the aqueous cleavage of the W-O bond of WO2(OH)-OWO2OH (a cluster model of WO3) by HF with H3O⁺, 3 further explicit waters, etchant at 1 mol/L, its parts already together, an alternative to the lowest path found, a path on which the metal first binds the new group
functional: ωB97M-V/C-PCM//B3LYP-D4
remark: this method missed its lab check; the metal has fewer neighbors than in many solids, so may react far more easily than its film; the metal may hold too few waters; ωB97M-V's barriers on metals are below measured ones; forms with a further bridge, which can be much lower, were left out
Gibbs free energy barrier at 25 °C (largest rise from the reactants or any preceding minimum): 55.0 kJ mol⁻¹